Compound & Case & Method & Remark & Result \\
\hline
amorphous InGaZnO4 & O atom (neighbours Ga at 1.89 Å (which has 5 O), Zn at 1.91 Å (4 O), In at 2.02 Å (5 O)), defect-free, quenched sample 7, 1 eV broadening, energy scale calibrated to ZnO's measured peak & LAK with a full core hole on r2SCAN geometries & not checked against measurements; a learned potential made the glass & peak cross-section of the O K-edge absorption (1st of 3 peaks) 0.76 Mb; peak cross-section of the O K-edge absorption (2nd of 3 peaks) 0.91 Mb; peak cross-section of the O K-edge absorption (3rd of 3 peaks) 0.78 Mb \\
amorphous In-Ga-Zn oxide (In:Ga:Zn = 5:1:6) & O atom (neighbours Zn at 1.93 Å (which has 4 O), In at 2.07 Å (5 O), In at 2.12 Å (5 O)), defect-free, quenched sample 4, 1 eV broadening, energy scale calibrated to ZnO's measured peak & r2SCAN with a full core hole & not checked against measurements; a learned potential made the glass & peak cross-section of the O K-edge absorption (1st of 3 peaks) 0.91 Mb; peak cross-section of the O K-edge absorption (2nd of 3 peaks) 0.77 Mb; peak cross-section of the O K-edge absorption (3rd of 3 peaks) 0.44 Mb \\
amorphous In-Ga-Zn-O (In:Ga:Zn = 1:2:1) & O atom (of a hydroxyl; neighbours Zn at 1.99 Å (which has 4 O), Zn at 2.03 Å (4 O), Zn at 2.09 Å (4 O); H at 0.967 Å; 0.97 Å from the defect) at interstitial H (charge +1; as a hydroxyl; nearest metals Zn at 2.5 Å, Zn at 2.5 Å, Zn at 2.5 Å, Ga at 3.2 Å and Ga at 3.2 Å), broadening width 1 eV, energies corrected to reproduce the experimental peak in ZnO & LAK with a full core hole on r2SCAN geometries & not checked against measurements; a learned potential made the glass & peak cross-section of the O K-edge absorption (1st of 2 peaks) 1.36 Mb; peak cross-section of the O K-edge absorption (2nd of 2 peaks) 0.52 Mb \\
amorphous In-Ga-Zn-O (In:Ga:Zn = 4:2:3) & O atom (neighbours In at 2.10 Å (which has 6 O), In at 2.11 Å (6 O), In at 2.17 Å (6 O), Zn at 2.34 Å (5 O)), melt-quench model no. 2, without defects, 1 eV smearing, energy calibration from the experimental ZnO peak position & LAK with a full core hole on r2SCAN geometries & not checked against measurements; a learned potential made the glass & peak cross-section of the O K-edge absorption (1st of 2 peaks) 0.93 Mb; peak cross-section of the O K-edge absorption (2nd of 2 peaks) 0.87 Mb \\
a-InGaO (In:Ga = 1:1) & O atom (neighbours Ga at 1.82 Å (which has 4 O), In at 2.08 Å (5 O), In at 2.15 Å (6 O)), melt-quench model no. 1, without defects, 1 eV smearing, energy calibration from the experimental ZnO peak position & LAK with a full core hole on r2SCAN geometries & not checked against measurements; a learned potential made the glass & peak cross-section of the O K-edge absorption (1st of 4 peaks) 1.01 Mb; peak cross-section of the O K-edge absorption (2nd of 4 peaks) 0.83 Mb; peak cross-section of the O K-edge absorption (3rd of 4 peaks) 0.51 Mb; peak cross-section of the O K-edge absorption (4th of 4 peaks) 0.41 Mb \\
amorphous In-Ga-Zn-O (In:Ga:Zn = 2:1:1) & O atom (neighbours Zn at 1.87 Å (which has 4 O), In at 2.16 Å (6 O), In at 2.25 Å (5 O), In at 2.26 Å (5 O); 2.75 Å from the defect) at an O vacancy (charge +2; the missing O was bonded to 3 In and 1 Zn; nearest metals In at 2.2 Å, In at 2.2 Å, In at 2.4 Å, Zn at 2.9 Å and In at 3.6 Å), broadening width 1 eV, energies corrected to reproduce the experimental peak in ZnO & r2SCAN with a full core hole & not checked against measurements; a learned potential made the glass; includes a lasting rearrangement of the glass & peak cross-section of the O K-edge absorption (1st of 4 peaks) 1.05 Mb; peak cross-section of the O K-edge absorption (2nd of 4 peaks) 0.71 Mb; peak cross-section of the O K-edge absorption (3rd of 4 peaks) 0.48 Mb; peak cross-section of the O K-edge absorption (4th of 4 peaks) 0.49 Mb \\
amorphous In-Ga-Zn-O (In:Ga:Zn = 1:3:2) & O atom (neighbours Ga at 1.83 Å (which has 4 O), Ga at 1.87 Å (5 O), Ga at 1.96 Å (5 O)), melt-quench model no. 1, without defects, 1 eV smearing, energy calibration from the experimental ZnO peak position & r2SCAN with half a core hole & not checked against measurements; a learned potential made the glass & peak cross-section of the O K-edge absorption (1st of 3 peaks) 1.16 Mb; peak cross-section of the O K-edge absorption (2nd of 3 peaks) 0.97 Mb; peak cross-section of the O K-edge absorption (3rd of 3 peaks) 0.94 Mb \\
amorphous In-Ga-Zn-O (In:Ga:Zn = 2:1:2) & O atom (neighbours Ga at 1.88 Å (which has 4 O), Zn at 2.07 Å (4 O), In at 2.25 Å (6 O), In at 2.37 Å (5 O); 2.31 Å from the defect) at an O vacancy (charge +2; the missing O was bonded to 2 In and 1 Zn; nearest metals In at 2.1 Å, In at 2.4 Å, Zn at 2.7 Å, Ga at 3.1 Å and Zn at 3.4 Å), broadening width 1 eV, energies corrected to reproduce the experimental peak in ZnO & r2SCAN with half a core hole & not checked against measurements; a learned potential made the glass & peak cross-section of the O K-edge absorption (1st of 2 peaks) 1.09 Mb; peak cross-section of the O K-edge absorption (2nd of 2 peaks) 1.34 Mb \\